Calculated properties

Al4ZrGeS10 (space group Amm2, no. 38) by r²SCAN -> a 11.71 Å, b-axis lattice constant 4.776 Å, c lattice constant 11.84 Å, density ρ 2.972 g/cm3, average nearest-neighbor distance 2.371 Å, min. Ge–1NN distance 2.270 Å
Ca3LaSe4 (space group Cmmm, no. 65) by WC -> DOS near EF (about ±0.2 eV) 0.280 states/eV per atom
Sn8GeC7 (space group P-4) by GGA-PBEsol -> average volume per atom 20 Å³/atom
TaW3S4Se4 (space group Imm2) by DFT-LDA (remark: doubtful: it includes the strain energy of another functional's geometry) -> formation energy -0.9 eV atom⁻¹